DFT results

hybrid DFT (HSE06) gives the (010) surface of MgTl2Cl4 (C2/m) (9.5 Å film) a calculated Eg (direct) of 4.546 eV.